Simulation summary

According to SevenNet-l3i5 (machine-learned potential), Te_Sc (q = 0) (site 1 of 3) in Sc₅AsTe₅ (C2/m) (33-atom cell, chemical potentials of the pure elements) has a formation energy E_f of 2.83 eV.

At the LDA level, V_Ge (q = 0) (site 6 of 8) in ordered Sn₀.₂Ge₀.₈ (Cm) (30-atom simulation cell, Ge-rich chemical potentials) shows a formation energy E_f of 1.90 eV.

At the HSE06 level, a neutral O vacancy (site 1 of 2) in Ba5LaO6 (C2/m) (36-atom cell, from the pure elements) (remark: doubtful: it includes the strain energy of another functional's geometry) shows a formation energy E_f of 6.29 eV.

According to r2SCAN+D3(BJ), V_Se (q = 0) (site 7 of 7) in Hf₃Ta₂S₃Se₇ (P3m1) (45-atom cell, chemical potentials of the pure elements) has a formation energy E_f of 3.96 eV.

At the r2SCAN level, a neutral N vacancy in Hf5TaC4N2 (P-3m1) (36-atom cell, from the pure elements) (remark: doubtful) shows a formation energy E_f of 3.32 eV.

According to PBEsol, a neutral Li interstitial in SrMoF6 (P312) (24-atom cell, from the pure elements) has a formation energy E_f of -2.58 eV.

According to MACE-MPA-0 (machine-learned potential), Li_Th (q = 0) in Li₂ThTl₂S₄ (C2/m) (36-atom cell, chemical potentials of the pure elements) has a formation energy E_f of 6.22 eV.

According to PET-OMat-S (machine-learned potential), V_Ni (q = 0) in FePt₂Ni (P4/mmm) (32-atom cell, chemical potentials of the pure elements) has a formation energy E_f of 1.41 eV.